{"compound": "Ag3Ge2Si3P6", "space_group": "#217", "method": "r2SCAN", "E_form [eV atom⁻¹]": -0.1}